Q: What does r2SCAN+rVV10 give for a free-standing (001) slab of polar orthorhombic (Pca21) Hf0.5Zr0.5O2 with 8 cation layers (polarization along c, alternating Hf and Zr planes, 1×2 supercell, 1 O²⁻ moved from the negative to the positive surface per 53 Å² cell) (remark: not checked against measurements)?
A: The average net cation charge from Bader analysis in cation layer 7, counted from the face with positive bound charge is 2.66 e and the average net cation charge from Bader analysis in cation layer 8, counted from the face with positive bound charge is 2.59 e.